Simulation summary

compound; space group; functional; result
AgBi2S3Cl; P2_1/m; r2SCAN meta-GGA; "hole mass (at 5° from c) 0.58 m_e; hole mass (along b) 0.76 m_e; hole mass (at 5° from the normal to the bc plane) 0.80 m_e"
Rb2Se2; P-62m; HSE06 hybrid DFT; calculated band gap 1.87 eV
K3Po2S; P-62m; r²SCAN+rVV10; "colour CIELAB (L*) 68; colour CIELAB (a*) -4; colour CIELAB (b*) 10; colour CIELAB (C*) 10"
Y3IrGa3Sn2; P-62m; r2SCAN meta-GGA; "interband ε2 (3 eV) 18; interband ε2 (5 eV) 7.9"
LiRhP2O7; P2_1; r2SCAN meta-GGA; "field gradient Vzz (Li) 0.147 ×10²¹ V/m²; field gradient's asymmetry (Li) 0.86; quadrupole coupling size (Li) 0.142 MHz; highest NQR line (Li) 0.079 MHz; field gradient Vzz (Rh) 3.42 ×10²¹ V/m²; field gradient's asymmetry (Rh) 0.84"
CsIBr6; C2/m; HSE06 hybrid DFT; "calculated least direct gap 1.89 eV; calculated band gap with spin-orbit coupling 1.72 eV; calculated least direct gap with spin-orbit coupling 1.72 eV"
Cs3Y2PuSe6; C2/m; r²SCAN+rVV10; "electron mass (at 7° from the normal to the bc plane) 12 m_e; electron mass (along b) 13 m_e"
Cs3GaU3S8; R-3m; r²SCAN+rVV10; "energy above hull 99 meV/atom; cohesive energy 4.77 eV/atom; density 5.14 g/cm³; formation energy with spin-orbit coupling -1.567 eV/atom"
Mn3Ge; Pmmn; r2SCAN meta-GGA; "nearest neighbours (Mn–Ge) 2.63 Å; nearest neighbours (Mn–Mn) 2.64 Å"
Ru2In2Ga; P4/mbm; r2SCAN meta-GGA; "mean Bader basin volume (Ru) 18.4 Å³; mean Bader basin volume (In) 17.5 Å³; mean Bader basin volume (Ga) 14.9 Å³"
CoNiAs; Pnma; r2SCAN meta-GGA; "mean Bader charge (Co) 0.07 e; mean Bader charge (Ni) 0.23 e; mean Bader charge (As) -0.30 e"
Li2ZnSiSe4; Pc; r2SCAN meta-GGA; "energy above hull 0.0 meV/atom; cohesive energy 3.42 eV/atom; density 3.85 g/cm³"